Calculated properties

CoP₃ (Im3̄)
functional: revTPSS
elastic constant C33: 337 GPa
elastic constant C44: 116 GPa
elastic constant C66: 116 GPa